| Crystal | Space group | System | Functional | Remark | Result | experiment |
|---|---|---|---|---|---|---|
| wurtzite AlN | P63mc | Na on Al's site, in its lowest form at each charge | DD-r2SCAN | not checked against measurements | transition level ε(2-/-) measured from the VBM 2.40 eV; pressure coefficient of the (-1/-2) transition level relative to the valence band maximum 3 meV/GPa; d[EC − ε(-1/-2)]/dP 41 meV/GPa | - |
| zircon-type hafnium orthosilicate | - | silicon vacancy (VSi), μ_tot(q = -1) = 1 μB, μ_tot(q = -2) = 2 μB, q = -2 in a metastable atomic configuration | r2SCAN meta-GGA | one charge is never the lowest (negative U); a lower electronic state was found; this method missed its lab check | transition level ε(2-/-) measured from the VBM 5.18 eV; transition level ε(2-/-) measured down from the CBM 0.81 eV | - |
| monoclinic zirconium oxide | P2_1/c, No. 14 | germanium–fluorine complex (Ge_Zr–F_i), lowest formation energy configuration for each q | HSE06 hybrid DFT | not checked against measurements | transition level ε(3-/-) measured from the VBM 3.93 eV; pressure coefficient of the (-1/-3) transition level relative to the valence band maximum 49 meV/GPa; d[EC − ε(-1/-3)]/dP -52 meV/GPa | - |
| Cr_B in free-standing monolayer h-BN | - | - | r2SCAN+rVV10+SOC | such values missed their lab check | transition level ε(0/+) measured from the VBM -0.27 eV; ε(+1/0) vs. vacuum -6.32 eV; transition level ε(-/0) measured from the VBM 4.54 eV; ε(0/-1) vs. vacuum -1.50 eV | - |
| diamond-cubic germanium | Fd-3m, No. 227 | nitrogen-vacancy complex (NGe–VGe), μ_tot(q = 0) = 1 μB, μ_tot(q = -1) = 0 μB | DD-r2SCAN | the spin is unsure; depends on the cell's size | transition level ε(-/0) measured from the VBM 0.16 eV; transition level ε(-/0) measured down from the CBM 0.55 eV | - |
| 4H-carborundum | - | platinum in an interstitial position (Pt_i) | DD-RSH-CAM | a lower state may be missing; spin-orbit coupling matters here, and is left out; less sure for a partly filled d or f shell; this method missed its lab check | transition level ε(+/2+) measured from the VBM 0.82 eV; transition level ε(+/2+) measured down from the CBM 2.52 eV; transition level ε(0/+) measured from the VBM 1.13 eV; transition level ε(0/+) measured down from the CBM 2.21 eV | - |
| Nb on W's site in free-standing monolayer WSe2 (2H) under 2% biaxial compression | - | - | rev-vdW-DF2 | depends on the cell's size; a carrier spreads over the cell; such values missed their lab check | transition level ε(-/0) measured from the VBM 0.43 eV; transition level ε(-/0) measured down from the CBM 1.11 eV; ε(0/-1) vs. vacuum -4.80 eV | - |
| (O2)_Se in free-standing monolayer InSe | - | - | r2SCAN+rVV10 | the carrier is lower when delocalised; one charge is never the lowest in HSE06 (negative U); such values missed their lab check | transition level ε(-/0) measured from the VBM 2.40 eV; transition level ε(-/0) measured down from the CBM -0.33 eV; ε(0/-1) vs. vacuum -3.87 eV; transition level ε(2-/-) measured from the VBM 2.14 eV; transition level ε(2-/-) measured down from the CBM -0.07 eV; ε(-1/-2) vs. vacuum -4.12 eV | - |
| wurtzite GaN | P63mc | Si on N's site, net spin 1 μB at charge +2 and 2 μB at charge +1, in a metastable form at charge +1 | HSE06 hybrid DFT | it has rearranged away from the named sites; one charge is never the lowest (negative U); the same atoms are lower as another defect | transition level ε(+/2+) measured from the VBM 2.34 eV; transition level ε(+/2+) measured down from the CBM 0.88 eV | GaN (P63mc): defect level below the conduction band 29 meV (for Si, donor, from zero-field 1s-2p transition energy taken as 3/4 of binding energy, magneto-optical 1s-2p+ absorption) |
| interstitial Bi impurity in hydrogenated silicon carbonitride dielectric (amorphous SiCN:H, [H] = 39 at.%) | - | cell average, taking the minimum-energy configuration from each cell | PBEsol on r2SCAN geometries | not checked against measurements; the glass is a bond-switching model | transition level ε(+/2+) measured from the VBM 0.12 eV; transition level ε(0/+) measured from the VBM 0.95 eV; transition level ε(-/0) measured from the VBM 1.97 eV | - |
| Mo on W's site beside an adatom of H in free-standing monolayer 2H-WS2 | - | - | r2SCAN+rVV10+SOC | such values missed their lab check | transition level ε(-/0) measured from the VBM 1.62 eV; transition level ε(-/0) measured down from the CBM 0.09 eV; ε(0/-1) vs. vacuum -4.10 eV | - |
| α-quartz silicon dioxide | - | hafnium–vacancy complex (HfSi–VO), μ_tot(q = +2) = 0 μB, μ_tot(q = +1) = 1 μB, q = +2 in a metastable atomic configuration | HSE06 hybrid DFT | one charge is never the lowest (negative U) | transition level ε(+/2+) measured from the VBM 3.23 eV; transition level ε(+/2+) measured down from the CBM 4.59 eV | - |
| Sb_Ga in free-standing monolayer GaS | - | - | rev-vdW-DF2 | such values missed their lab check | transition level ε(+/2+) measured from the VBM -0.04 eV; transition level ε(+/2+) measured down from the CBM 2.47 eV; ε(+2/+1) vs. vacuum -6.49 eV; transition level ε(0/+) measured from the VBM 0.53 eV; transition level ε(0/+) measured down from the CBM 1.90 eV; ε(+1/0) vs. vacuum -5.92 eV | - |
| beta-trisilicon tetranitride | - | germanium incorporated on the nitrogen sublattice (GeN), N site with Si coordination number 3 and average bond distance 1.73 Å, supercell moment 1 μB for charge 0, 0 μB for charge -1, metastable atomic arrangement for charge -1 | DD-r2SCAN | one charge is never the lowest (negative U) | transition level ε(-/0) measured from the VBM 4.83 eV; transition level ε(-/0) measured down from the CBM 2.12 eV | - |
| zinc-blende indium(III) arsenide | F-43m, No. 216 | molybdenum in an interstitial position (Mo_i) | DD-RSH-CAM | a lower state may be missing; spin-orbit coupling matters here, and is left out; less sure for a partly filled d or f shell; a charge may not be stable; this method missed its lab check | transition level ε(2+/3+) measured from the VBM 0.01 eV; transition level ε(2+/3+) measured down from the CBM 0.52 eV; transition level ε(+/2+) measured from the VBM 0.20 eV; transition level ε(+/2+) measured down from the CBM 0.33 eV | - |
| hafnium zirconate (HfZrO4) | P-1, No. 2 | lanthanum incorporated on the zirconium sublattice (LaZr), alloy with an ordered atomic arrangement | HSE06 hybrid DFT | less sure for a partly filled d or f shell; the host's gap may be too narrow; not checked against measurements | transition level ε(-/+) measured from the VBM 0.90 eV; transition level ε(-/+) measured down from the CBM 4.55 eV | - |
| corundum (aluminium oxide) | - | ruthenium in an interstitial position (Ru_i), μ_tot(q = +3) = 1 μB, μ_tot(q = +2) = 0 μB, q = +2 in a metastable atomic configuration | DD-r2SCAN | - | transition level ε(2+/3+) measured from the VBM 3.37 eV; transition level ε(2+/3+) measured down from the CBM 6.78 eV | - |
| polar orthorhombic hafnium dioxide | Pca2_1, No. 29 | bismuth incorporated on the hafnium sublattice (BiHf) | G₀W₀@r2SCAN + r2SCAN relaxation energies | spin-orbit coupling matters here, and is left out; the host's gap may be too narrow; not converged with the cell's size; not checked against measurements | transition level ε(-/+) measured from the VBM 1.91 eV | - |
| hexagonal lanthanum(III) oxide | - | carbon in an interstitial position (C_i) | DD-RSH-CAM | r2SCAN misplaces the host's 4f levels; a lower state may be missing; the host's gap may be too wide; this method missed its lab check | transition level ε(2+/4+) measured from the VBM 3.77 eV; transition level ε(2+/4+) measured down from the CBM 2.52 eV; transition level ε(0/2+) measured from the VBM 3.77 eV; transition level ε(0/2+) measured down from the CBM 2.52 eV | - |
| zinc-blende gallium(III) arsenide | F-43m, No. 216 | iridium incorporated on the gallium sublattice (IrGa) | DD-RSH-CAM | spin-orbit coupling matters here, and is left out; less sure for a partly filled d or f shell | transition level ε(0/+) measured from the VBM 0.50 eV; transition level ε(0/+) measured down from the CBM 1.07 eV; transition level ε(-/0) measured from the VBM 1.04 eV; transition level ε(-/0) measured down from the CBM 0.53 eV | - |
| zinc-blende GeSi | F-43m | W on Ge's site | DD-RSH-CAM | spin-orbit coupling matters here, and is left out; less sure for a partly filled d or f shell | transition level ε(-/0) measured from the VBM 0.78 eV; transition level ε(-/0) measured down from the CBM 0.22 eV | - |
| additional aluminum atom in the amorphous AlN matrix | - | cell average, taking the minimum-energy configuration from each cell | r2SCAN meta-GGA | not checked against measurements; a learned potential made the glass; charge or spin leaves the guest in some cells; an electronic state is unsure | transition level ε(0/+) measured from the VBM 2.28 eV | - |
| Mo adatom on free-standing monolayer 2H-MoTe2 | - | - | HSE06 hybrid DFT | the same atoms are lower as another defect; such values missed their lab check | transition level ε(0/+) measured from the VBM 0.84 eV; transition level ε(0/+) measured down from the CBM 0.73 eV; ε(+1/0) vs. vacuum -4.37 eV | - |
| Pt substituting for Se in free-standing monolayer 2H-MoSe2 | - | - | r2SCAN+rVV10 | such values missed their lab check | transition level ε(-/0) measured from the VBM 1.63 eV; transition level ε(-/0) measured down from the CBM -0.06 eV; ε(0/-1) vs. vacuum -3.95 eV | - |